First-principles data

Calculations on a (001)-oriented SrRuO₃/P4mm-BaTiO₃/SrRuO₃ heterostructure with RuO₂-terminated electrodes under short-circuit boundary conditions (9 cation planes thick, ending in BaO, cubic perovskite SrRuO3 strained to fit the film, abrupt single-domain model, polarity named as it started, at the interface that the polarization points away from) with r²SCAN+rVV10 (remark: not checked against measurements; the film lost most of its polarization as it relaxed) yield an interlayer spacing between the last cation layer of the film and the first electrode layer of 2.02 Å, a buckling of the interfacial electrode plane of 0.07 Å, a Bader charge per unit area of the electrode half nearer the interface of -1.38 e/nm², an average atoms-in-molecules (AIM) charge q(O) of the film's outermost oxygen of -1.19 e and a greatest out-of-plane protrusion of the film's O atoms past its interfacial cation layer of -0.03 Å.
Calculations on a shorted MIM capacitor with a wurtzite Al₀.₆₇Sc₀.₃₃N(0001) dielectric and Pt(111) electrodes (8 cation planes thick, ordered alloy with zigzag chains of the rarer cation, at +1% biaxial strain, fcc Pt strained to fit the film, abrupt single-domain model, at the interface that the polarization points away from) with r²SCAN+rVV10 (remark: not checked against measurements) yield an interlayer spacing between the last cation layer of the film and the first electrode layer of 2.55 Å, a buckling of the interfacial electrode plane of 0.41 Å, a Bader charge per unit area of the electrode half nearer the interface of 0.49 e/nm², an average atoms-in-molecules (AIM) charge q(N) of the film's outermost nitrogen of -1.83 e and a greatest out-of-plane protrusion of the film's N atoms past its interfacial cation layer of 0.48 Å.
With r²SCAN+rVV10, we obtain for a shorted MIM capacitor with a wurtzite Zn₀.₆₇Mg₀.₃₃O(0001) dielectric and Ir(111) electrodes (8 cation planes thick, ordered alloy with zigzag chains of the rarer cation, fcc Ir strained to fit the film, abrupt single-domain model, at the interface that the polarization points away from) (remark: not checked against measurements) an interlayer spacing between the last cation layer of the film and the first electrode layer of 2.70 Å, a buckling of the interfacial electrode plane of 0.14 Å, a Bader charge per unit area of the electrode half nearer the interface of 2.15 e/nm², an average atoms-in-molecules (AIM) charge q(O) of the film's outermost oxygen of -1.25 e and a greatest out-of-plane protrusion of the film's O atoms past its interfacial cation layer of 0.58 Å.
With r²SCAN+rVV10, we obtain for a wurtzite-type GaN(0001) capacitor with N-terminated ZrN(111) electrodes at zero bias (8 cation planes thick, rock-salt ZrN strained to fit the film, abrupt single-domain model, at the interface that the polarization points away from) (remark: not checked against measurements) an interlayer spacing between the last cation layer of the film and the first electrode layer of 2.14 Å, a buckling of the interfacial electrode plane of 0.00 Å, a Bader charge per unit area of the electrode half nearer the interface of -1.11 e/nm², an average atoms-in-molecules (AIM) charge q(N) of the film's outermost nitrogen of -1.09 e and a greatest out-of-plane protrusion of the film's N atoms past its interfacial cation layer of 0.64 Å.
Calculations on a tetragonal P4mm BaTiO₃(001) ferroelectric capacitor with Pt(001) electrodes under short-circuit boundary conditions (16 cation planes thick, ending in TiO2 below and BaO above, fcc Pt strained to fit the film, abrupt single-domain model, polarized toward the top interface, reached by spontaneous reversal from the opposite polarity, at the interface that the polarization points toward) with r²SCAN+rVV10 (remark: not checked against measurements) yield an interlayer spacing between the last cation layer of the film and the first electrode layer of 3.14 Å, a buckling of the interfacial electrode plane of 0.07 Å, a Bader charge per unit area of the electrode half nearer the interface of -1.76 e/nm², an average atoms-in-molecules (AIM) charge q(O) of the film's outermost oxygen of -1.22 e and a greatest out-of-plane protrusion of the film's O atoms past its interfacial cation layer of -0.19 Å.
With r²SCAN+rVV10, we obtain for a shorted capacitor of wurtzite AlN (0001) between B-ended TiB2(0001) electrodes (8 cation planes thick, AlB2-type TiB2 strained to fit the film, abrupt single-domain model, at the interface that the polarization points away from) (remark: not checked against measurements) an interlayer spacing between the last cation layer of the film and the first electrode layer of 2.42 Å, a buckling of the interfacial electrode plane of 0.49 Å, a Bader charge per unit area of the electrode half nearer the interface of 5.64 e/nm², an average atoms-in-molecules (AIM) charge q(N) of the film's outermost nitrogen of -2.29 e and a greatest out-of-plane protrusion of the film's N atoms past its interfacial cation layer of 0.58 Å.
Calculations on a shorted capacitor of wurtzite AlN (0001) between Al(001) electrodes (8 cation planes thick, fcc Al strained to fit the film, abrupt single-domain model, at the interface that the polarization points away from) with r²SCAN+rVV10 (remark: not checked against measurements; an electrode reconstructed) yield an interlayer spacing between the last cation layer of the film and the first electrode layer of 2.64 Å, a buckling of the interfacial electrode plane of 1.22 Å, a Bader charge per unit area of the electrode half nearer the interface of 7.02 e/nm², an average atoms-in-molecules (AIM) charge q(N) of the film's outermost nitrogen of -2.41 e and a greatest out-of-plane protrusion of the film's N atoms past its interfacial cation layer of 0.60 Å.
Calculations on a shorted MIM capacitor with a wurtzite Al₀.₆₇Sc₀.₃₃N(0001) dielectric and W(110) electrodes (6 cation planes thick, ordered alloy with zigzag chains of the rarer cation, bcc W strained to fit the film, abrupt single-domain model, at the interface that the polarization points away from) with r²SCAN+rVV10 (remark: not checked against measurements) yield an interlayer spacing between the last cation layer of the film and the first electrode layer of 2.57 Å, a buckling of the interfacial electrode plane of 0.25 Å, a Bader charge per unit area of the electrode half nearer the interface of 3.36 e/nm², an average atoms-in-molecules (AIM) charge q(N) of the film's outermost nitrogen of -2.00 e and a greatest out-of-plane protrusion of the film's N atoms past its interfacial cation layer of 0.91 Å.
With r²SCAN+rVV10, we obtain for a shorted MIM capacitor with a wurtzite GaN(0001) dielectric and W(110) electrodes (8 cation planes thick, bcc W strained to fit the film, single domain, at the interface that the polarization points toward) (remark: not checked against measurements; an interface reacted; the film reconstructed here) an interlayer spacing between the last cation layer of the film and the first electrode layer of 2.48 Å, a buckling of the interfacial electrode plane of 0.11 Å, a Bader charge per unit area of the electrode half nearer the interface of 0.16 e/nm², an average atoms-in-molecules (AIM) charge q(N) of the film's outermost nitrogen of -1.56 e and a greatest out-of-plane protrusion of the film's N atoms past its interfacial cation layer of -0.68 Å.
With r²SCAN+rVV10, we obtain for a shorted capacitor of polar (Pca21) Hf0.5Zr0.5O2 (001) between Ti-ended TiN(111) electrodes (10 cation planes thick, ordered alloy, rock-salt TiN strained to fit the film, abrupt single-domain model, polarization counted from cubic fluorite, at the interface that the polarization points toward) (remark: not checked against measurements; the film became distorted at an interface; the film reconstructed here) an interlayer spacing between the last cation layer of the film and the first electrode layer of 2.63 Å, a buckling of the interfacial electrode plane of 0.21 Å, a Bader charge per unit area of the electrode half nearer the interface of 5.90 e/nm², an average atoms-in-molecules (AIM) charge q(O) of the film's outermost oxygen of -1.41 e and a greatest out-of-plane protrusion of the film's O atoms past its interfacial cation layer of 1.54 Å.
With r²SCAN+rVV10, we obtain for a tetragonal P4mm BaTiO₃(001) ferroelectric capacitor with Au(001) electrodes under short-circuit boundary conditions (17 cation planes thick, ending in TiO2, fcc Au strained to fit the film, abrupt single-domain model, at the interface that the polarization points away from) (remark: not checked against measurements) an interlayer spacing between the last cation layer of the film and the first electrode layer of 2.55 Å, a buckling of the interfacial electrode plane of 0.00 Å, a Bader charge per unit area of the electrode half nearer the interface of 0.49 e/nm², an average atoms-in-molecules (AIM) charge q(O) of the film's outermost oxygen of -1.20 e and a greatest out-of-plane protrusion of the film's O atoms past its interfacial cation layer of 0.11 Å.
Calculations on a shorted capacitor of monoclinic (P21/c) Hf0.5Zr0.5O2 (001) between Si-ended CoSi2(001) electrodes (8 cation planes thick, ordered alloy, clamped to the polar phase's lattice, twofold axis a along the polar phase's long axis, fluorite-type CoSi2 strained to fit the film, abrupt single-domain model, at the narrower of its two interfaces) with r²SCAN+rVV10 (remark: not checked against measurements; the electrode is strained by up to 5.1%) yield an interlayer spacing between the last cation layer of the film and the first electrode layer of 2.59 Å, a buckling of the interfacial electrode plane of 0.17 Å, a Bader charge per unit area of the electrode half nearer the interface of 2.66 e/nm², an average atoms-in-molecules (AIM) charge q(O) of the film's outermost oxygen of -1.49 e and a greatest out-of-plane protrusion of the film's O atoms past its interfacial cation layer of 0.99 Å.
Calculations on a shorted capacitor of polar (Pca21) Hf0.5Zr0.5O2 (111) between Ru(0001) electrodes (6 cation planes thick, ordered alloy, hcp Ru strained to fit the film, abrupt single-domain model, polarization counted from cubic fluorite, at the interface that the polarization points away from) with r²SCAN+rVV10 (remark: not checked against measurements) yield an interlayer spacing between the last cation layer of the film and the first electrode layer of 2.89 Å, a buckling of the interfacial electrode plane of 0.15 Å, a Bader charge per unit area of the electrode half nearer the interface of 1.36 e/nm², an average atoms-in-molecules (AIM) charge q(O) of the film's outermost oxygen of -1.24 e and a greatest out-of-plane protrusion of the film's O atoms past its interfacial cation layer of 0.98 Å.
With r²SCAN+rVV10, we obtain for a ferroelectric Pca2_1 Hf₀.₅Zr₀.₅O₂(001) film sandwiched between W(110) electrodes under short-circuit conditions (10 cation planes thick, ordered alloy, bcc W strained to fit the film, abrupt single-domain model, polarization counted from cubic fluorite, at the interface that the polarization points away from) (remark: not checked against measurements) an interlayer spacing between the last cation layer of the film and the first electrode layer of 2.80 Å, a buckling of the interfacial electrode plane of 0.23 Å, a Bader charge per unit area of the electrode half nearer the interface of 3.27 e/nm², an average atoms-in-molecules (AIM) charge q(O) of the film's outermost oxygen of -1.26 e and a greatest out-of-plane protrusion of the film's O atoms past its interfacial cation layer of 1.49 Å.
Calculations on a shorted capacitor of wurtzite Al0.67Sc0.33N (0001) between Ti-ended TiN(111) electrodes (10 cation planes thick, ordered alloy with zigzag chains of the rarer cation, rock-salt TiN strained to fit the film, abrupt single-domain model, at the interface that the polarization points away from) with r²SCAN+rVV10 (remark: not checked against measurements; the electrode is strained by up to 5.6%) yield an interlayer spacing between the last cation layer of the film and the first electrode layer of 2.46 Å, a buckling of the interfacial electrode plane of 0.09 Å, a Bader charge per unit area of the electrode half nearer the interface of 5.92 e/nm², an average atoms-in-molecules (AIM) charge q(N) of the film's outermost nitrogen of -2.18 e and a greatest out-of-plane protrusion of the film's N atoms past its interfacial cation layer of 0.85 Å.
With r²SCAN+rVV10, we obtain for a wurtzite-type AlN(0001) capacitor with Ni-terminated NiSi₂(001) electrodes at zero bias (8 cation planes thick, fluorite-type NiSi2 strained to fit the film, abrupt single-domain model, at the interface that the polarization points toward) (remark: not checked against measurements; an electrode reconstructed) an interlayer spacing between the last cation layer of the film and the first electrode layer of 1.77 Å, a buckling of the interfacial electrode plane of 0.37 Å, a Bader charge per unit area of the electrode half nearer the interface of -5.22 e/nm², an average atoms-in-molecules (AIM) charge q(N) of the film's outermost nitrogen of -2.36 e and a greatest out-of-plane protrusion of the film's N atoms past its interfacial cation layer of -0.55 Å.
With r²SCAN+rVV10, we obtain for a wurtzite-type Al₀.₆₇Sc₀.₃₃N(0001) capacitor with Co-terminated CoAl(001) electrodes at zero bias (8 cation planes thick, ordered alloy with zigzag chains of the rarer cation, CsCl-type CoAl strained to fit the film, abrupt single-domain model, at the interface that the polarization points away from) (remark: not checked against measurements) an interlayer spacing between the last cation layer of the film and the first electrode layer of 2.25 Å, a buckling of the interfacial electrode plane of 0.13 Å, a Bader charge per unit area of the electrode half nearer the interface of 1.74 e/nm², an average atoms-in-molecules (AIM) charge q(N) of the film's outermost nitrogen of -1.96 e and a greatest out-of-plane protrusion of the film's N atoms past its interfacial cation layer of 0.68 Å.
With r²SCAN+rVV10, we obtain for a tetragonal P4mm PbTiO₃(001) ferroelectric capacitor with Pt(001) electrodes under short-circuit boundary conditions (21 cation planes thick, ending in TiO2, fcc Pt strained to fit the film, abrupt single-domain model, at the interface that the polarization points toward) (remark: not checked against measurements) an interlayer spacing between the last cation layer of the film and the first electrode layer of 2.05 Å, a buckling of the interfacial electrode plane of 0.00 Å, a Bader charge per unit area of the electrode half nearer the interface of -2.04 e/nm², an average atoms-in-molecules (AIM) charge q(O) of the film's outermost oxygen of -1.19 e and a greatest out-of-plane protrusion of the film's O atoms past its interfacial cation layer of -0.41 Å.
With r²SCAN+rVV10, we obtain for a ferroelectric Pca2_1 HfO₂(001) film sandwiched between O-terminated RuO₂(100) electrodes under short-circuit conditions (8 cation planes thick, rutile RuO2 strained to fit the film, abrupt single-domain model, polarization counted from cubic fluorite, at the interface that the polarization points away from) (remark: not checked against measurements; an electrode reconstructed; the film reconstructed here) an interlayer spacing between the last cation layer of the film and the first electrode layer of 1.70 Å, a buckling of the interfacial electrode plane of 0.41 Å, a Bader charge per unit area of the electrode half nearer the interface of -0.83 e/nm², an average atoms-in-molecules (AIM) charge q(O) of the film's outermost oxygen of -1.05 e and a greatest out-of-plane protrusion of the film's O atoms past its interfacial cation layer of 1.51 Å.
Calculations on a (001)-oriented SrNbO₃/P4mm-KNbO₃/SrNbO₃ heterostructure with SrO-terminated electrodes under short-circuit boundary conditions (17 cation planes thick, ending in NbO2, cubic perovskite SrNbO3 strained to fit the film, abrupt single-domain model, at the interface that the polarization points away from) with r²SCAN+rVV10 (remark: not checked against measurements) yield an interlayer spacing between the last cation layer of the film and the first electrode layer of 2.09 Å, a buckling of the interfacial electrode plane of 0.16 Å, a Bader charge per unit area of the electrode half nearer the interface of 1.98 e/nm², an average atoms-in-molecules (AIM) charge q(O) of the film's outermost oxygen of -1.31 e and a greatest out-of-plane protrusion of the film's O atoms past its interfacial cation layer of 0.26 Å.
Calculations on a shorted MIM capacitor with a wurtzite Al₀.₆₇Sc₀.₃₃N(0001) dielectric and Ir(111) electrodes (8 cation planes thick, ordered alloy with zigzag chains of the rarer cation, fcc Ir strained to fit the film, abrupt single-domain model, at the interface that the polarization points away from) with r²SCAN+rVV10 (remark: not checked against measurements) yield an interlayer spacing between the last cation layer of the film and the first electrode layer of 2.52 Å, a buckling of the interfacial electrode plane of 0.10 Å, a Bader charge per unit area of the electrode half nearer the interface of 1.21 e/nm², an average atoms-in-molecules (AIM) charge q(N) of the film's outermost nitrogen of -1.85 e and a greatest out-of-plane protrusion of the film's N atoms past its interfacial cation layer of 0.68 Å.
With r²SCAN+rVV10, we obtain for a ferroelectric Pca2_1 HfO₂(111) film sandwiched between Ru(0001) electrodes under short-circuit conditions (4 cation planes thick, hcp Ru strained to fit the film, abrupt single-domain model, polarization counted from cubic fluorite, at the interface that the polarization points toward) (remark: not checked against measurements) an interlayer spacing between the last cation layer of the film and the first electrode layer of 2.79 Å, a buckling of the interfacial electrode plane of 0.16 Å, a Bader charge per unit area of the electrode half nearer the interface of -0.83 e/nm², an average atoms-in-molecules (AIM) charge q(O) of the film's outermost oxygen of -1.27 e and a greatest out-of-plane protrusion of the film's O atoms past its interfacial cation layer of 0.78 Å.
With r²SCAN+rVV10, we obtain for a shorted capacitor of tetragonal (P4mm) BaTiO3 (001) between TiC(001) electrodes (16 cation planes thick, ending in TiO2 below and BaO above, rock-salt TiC strained to fit the film, abrupt single-domain model, polarized toward the top interface, at the interface that the polarization points toward) (remark: not checked against measurements; the electrode is strained by up to 8.2%) an interlayer spacing between the last cation layer of the film and the first electrode layer of 2.97 Å, a buckling of the interfacial electrode plane of 0.31 Å, a Bader charge per unit area of the electrode half nearer the interface of -0.59 e/nm², an average atoms-in-molecules (AIM) charge q(O) of the film's outermost oxygen of -1.25 e and a greatest out-of-plane protrusion of the film's O atoms past its interfacial cation layer of -0.10 Å.
Calculations on a tetragonal P4mm BaTiO₃(001) slab between two Rh-terminated RhAl(001) contacts held at the same potential (16 cation planes thick, ending in TiO2 below and BaO above, CsCl-type RhAl strained to fit the film, abrupt single-domain model, polarized toward the top interface, reached by spontaneous reversal from the opposite polarity, at the interface that the polarization points away from) with r²SCAN+rVV10 (remark: not checked against measurements; the electrode is strained by up to 5.7%) yield an interlayer spacing between the last cation layer of the film and the first electrode layer of 2.19 Å, a buckling of the interfacial electrode plane of 0.01 Å, a Bader charge per unit area of the electrode half nearer the interface of 1.69 e/nm², an average atoms-in-molecules (AIM) charge q(O) of the film's outermost oxygen of -1.19 e and a greatest out-of-plane protrusion of the film's O atoms past its interfacial cation layer of 0.11 Å.